| crystal | space group | case | functional | remark | result |
|---|---|---|---|---|---|
| zincblende InP | F-43m, cubic | substitutional O on the P site next to substitutional Si on the In site (O_P–Si_In), charge 0, Cs symmetry, local vibrational mode: the 3rd highest of 8 | RPBE at r2SCAN's lattice | - | harmonic frequency calculated in the 64-atom host supercell with one k-point 396 cm⁻¹ |
| amorphous In-Ga-Zn oxide (In:Ga:Zn = 3:2:1) | - | Zn atom (bonded to 4 O; 2.57 Å from the defect) at interstitial H (charge -1; as a hydroxyl; nearest metals Ga at 2.3 Å, Ga at 2.6 Å, Zn at 2.6 Å, Ga at 2.7 Å and In at 2.9 Å) | HSE06 on r2SCAN geometries | such values missed their lab check; a learned potential made the glass; it may ionize in a larger cell; metals trap two of the electrons, and in HSE06 such forms are almost never as stable as charge +1 | ⁶⁷Zn quadrupole coupling C_Q (eQV_zz/h) 22.5 MHz |
| Nb4N3 | I4/mmm, tetragonal | Cr diffusion via vacancies, replacing niobium, with a niobium-site vacancy as its partner | RPBE on r2SCAN geometries | the same calculation in r2SCAN missed its lab check | diffusion activation energy at constant vacancy concentration 3.04 eV |
| TiN(111) with a full monolayer of NH in the next-layer N positions | - | reaction N-H* + WF6 → N-WF5* + HF (first ligand exchange), lateral cell area of 0.93 nm² | rev-vdW-DF2//r2SCAN+rVV10 | not checked against measurements; a structure isn't fully relaxed | pre-desorption reaction energy, from separated reactants to adsorbed products 0.37 eV; desorption energy of the gas-phase product 0.63 eV |
| NiSi (MnP-type), (101) twin boundary, Ti on Si site | - | areal solute density 1/1.01 nm⁻² | RPBE | not checked against measurements | min E_seg vs. substitutional solute in bulk NiSi (E_seg < 0: segregation favored) -0.91 eV |
| amorphous indium gallium zinc oxide with an atomic ratio of In:Ga:Zn = 2:1:1 | - | O atom (of a hydroxyl; neighbours In at 2.08 Å (which has 6 O), In at 2.29 Å (6 O), In at 2.51 Å (7 O); H at 0.982 Å; 0.98 Å from the defect) at interstitial H (charge +1; as a hydroxyl; nearest metals Zn at 2.5 Å, In at 2.5 Å, Ga at 2.7 Å, In at 2.7 Å and In at 2.9 Å) | HSE06 ΔSCF on r2SCAN geometries | a learned potential made the glass; includes a lasting rearrangement of the glass; without the cell's charged background, about 0.2 eV higher per unit of positive charge | EB(O 1s) − ⟨EB(O 1s, defect-free film)⟩ 0.71 eV |
| amorphous Ga-Zn oxide (Ga:Zn = 5:1) | - | Ga atom (bonded to 4 O; 3.98 Å from the defect) at interstitial H (charge -1; as a hydroxyl; nearest metals Ga at 2.3 Å, Ga at 2.5 Å, Ga at 2.6 Å, Zn at 2.7 Å and Ga at 2.9 Å) | LAK on r2SCAN geometries | such values missed their lab check; a learned potential made the glass; metals trap two of the electrons; the sign means little, as η is near 1 | nuclear quadrupole coupling constant C_Q of ⁷¹Ga 14.0 MHz |
| WC | P-6m2, hexagonal | Fe interstitial defect (Fe_i) | DFT-r2SCAN | not checked against measurements | Fe defect formation energy (reference: elemental bulk Fe) 6.46 eV |
| α-cristobalite SiO2(101) slab bearing 4.9 single silanols (≡Si-OH) per square nanometer of surface | - | band of the bend of OH bonded to Si (mixed with the motion of the slab's own bonds; the lower in wavenumber of 2 such; one mode per cell) at the reacting site after the step O-HfBr3* + NH3 → O-HfBr2(NH2)* + HBr (earlier: HfBr4 binds at O-H and loses Br as HBr), A_cell = 1.6 nm² | r2SCAN+rVV10 | such values missed their lab check in r2SCAN+rVV10; the product may have lower forms; less sure, as it couples to atoms that were held | harmonic frequency 862 cm⁻¹ |
| monoclinic ZrO2 | - | substitutional Al on the Zr site next to a H interstitial defect (Al_Zr–H_i), charge -1, spin 1/2, about C1 symmetry, nucleus: Zr with 7 O at 2.07 to 2.32 Å, 3.32 Å from the atom with the most spin | DFT-HSE06 | hardly checked against measurements for such a metal; this charge is never the stable one; the orbital term is left out, and may be large; the isotropic part lacks core polarization | ⁹¹Zr anisotropic hyperfine coupling constant b (A∥ = a + 2b) -2.24 MHz |
| amorphous In-Ga-O with In:Ga = 1:1 | - | O atom (bonded to 3 In; 2.20 Å from the defect) at interstitial H (charge +1; as a hydroxyl; nearest metals In at 2.6 Å, In at 2.6 Å, In at 3.0 Å, In at 3.4 Å and In at 3.4 Å) | DFT-r2SCAN | such values missed their lab check; a learned potential made the glass; the sign means little, as η is near 1 | C_Q(¹⁷O) -2.96 MHz; EFG asymmetry parameter η 0.91 |
| the reaction Co(acac)2* → Co(CH3C(O)CHC(CH2)O)(acac)* + H* on Co/Si-terminated CoSi(100) precovered with 6.4 Cl per nm² | - | 1.56 nm² cell, acac: acetylacetonate | harmonic transition-state theory on RPBE//rev-vdW-DF2 | any barrier to entering the layer is left out; may be too fast, as any rise to the separated fragments isn't counted | log10 of the reactive sticking coefficient at 300 °C, neglecting site blocking by the layer -31.7 |